Computed values

With r2SCAN, we obtain for a Ga atom (bonded to 4 O; 3.02 Å from the defect) at an O vacancy holding one H (charge -1; as H on metal; the missing O was bonded to 1 Ga and 3 Zn; nearest metals Zn at 1.5 Å, Ga at 1.7 Å, Zn at 2.0 Å, Zn at 2.3 Å and Ga at 3.4 Å) in amorphous In-Ga-Zn-O (In:Ga:Zn = 1:3:6) (remark: not checked against measurements; a learned potential made the glass; metals trap two of the electrons, and in HSE06 such forms are almost never as stable as charge +1; without the cell's charged background, about 0.2 eV higher per unit of positive charge; with the core hole its sign may differ) an initial-state chemical shift of the Ga 1s binding energy from its mean in the defect-free film of -0.09 eV and an initial-state chemical shift of the Ga 1s XPS binding energy from the same atom's defect-free value of -0.05 eV.
With r2SCAN, we obtain for Ag segregated at the Σ3 (112)[1-10] symmetric tilt grain boundary in fcc Rh (solute swapped for a Rh atom 3.6 Å from the plane of the boundary, one per 0.71 nm² of boundary area) (remark: this method missed its lab check) an impurity segregation energy with respect to the substitutional position in bulk Rh (negative = attractive) of -0.12 eV.
With ωB97X-D3(BJ), we obtain for the entrance-channel complex of the gas-phase SiHCl2CH3 + Al(CH3)3 → SiHCl(CH3)2 + Al(CH3)2Cl exchange reaction (singlet state) an aluminum–chlorine distance for the bond that the reaction forms of 2.63 angstrom and an aluminum-chlorine bond order from Mayer analysis for the bond that the reaction forms of 0.25.
With r2SCAN, we obtain for one He atom captured by the Ti monovacancy in Si3 Ti5 (P6_3/mcm) (energetically most favorable Ti site, He adjacent to 8 Ti and 6 Si) a d_min(He-Ti) of 2.43 angstrom, a d_min(He-Si) of 2.63 angstrom and a distance from He to the nearest ideal Ti lattice site (vacant) of 0.00 angstrom.
Calculations on interstitial H in amorphous In-Hf oxide (In:Hf = 5:1) (155-atom sample no. 6, Fermi level at the conduction band minimum, against ½H2) with r2SCAN (remark: a learned potential made the glass; not checked against measurements) yield a formation energy at the most stable site in charge state +1 of -1.38 eV and a ΔEf(q = -1) at the lowest-energy site, with q = -1 limited to the hydride of 1.09 eV.
Calculations on interstitial helium diffusion in Al2 Au1 (Fm-3m) (He kicks out Al and takes its lattice site en route) with r²SCAN+rVV10 + harmonic transition-state theory on rescaled r²SCAN geometries and vibrations (remark: not checked against measurements) yield a log10 of the diffusion coefficient in m²/s at 100 °C of -37.3, a log10 of the diffusion coefficient in m²/s at 400 °C of -23.0, a log10 of the diffusion coefficient in m²/s at 800 °C of -16.4, an effective activation energy of diffusivity, −kB d(ln D)/d(1/T), at 400 °C of 2.38 eV and a log₁₀[D₀/(m² s⁻¹)] at 400 °C of -5.2.
Calculations on a Ga atom (bonded to 4 O; 2.76 Å from the defect) at an O vacancy (charge +2; the missing O was bonded to 3 Ga; nearest metals Ga at 1.7 Å, Ga at 2.0 Å, Ga at 2.8 Å, Ga at 3.3 Å and Ga at 3.3 Å) in amorphous-phase Ga2O3 with r2SCAN (remark: not checked against measurements; a learned potential made the glass; includes a lasting rearrangement of the glass; without the cell's charged background, about 0.2 eV higher per unit of positive charge; with the core hole its sign may differ) yield an initial-state chemical shift of the Ga 1s binding energy from its mean in the defect-free film of 0.04 eV and an initial-state chemical shift of the Ga 1s XPS binding energy from the same atom's defect-free value of 0.29 eV.
Calculations on platinum on the hafnium site in ordered Hf0.5Zr0.5O2 (Pc) (polar orthorhombic phase, Hf and Zr in alternate (001) planes, charge -1, spin 1/2, about C1 symmetry, nucleus: O with 2 Zr at 1.99 to 2.09 Å and 1 Pt at 2.20 Å, 2.2 Å from the atom with the most spin) with HSE06 yield a ¹⁷O Fermi contact term of -96.2 MHz, an anisotropic ¹⁷O hyperfine coupling constant b (A∥ = a + 2b) of -32.4 MHz, a CQ(¹⁷O) of -4.10 MHz, an asymmetry parameter η of 0.47, a local spin population from Voronoi analysis of 0.196 electrons and a s contribution to the site's PAW-sphere spin magnetisation of 0.012 electrons.